DFT results

monoclinic HfO2, tin–calcium defect pair (SnHf–CaHf), charge -1, spin 1/2, about C1 symmetry, nucleus: Hf with 7 O at 2.03 to 2.28 Å, 3.84 Å from the atom with the most spin
functional: r2SCAN on HSE06 geometries
remark: this charge is never the stable one
local spin population from Voronoi analysis: 0.001 electrons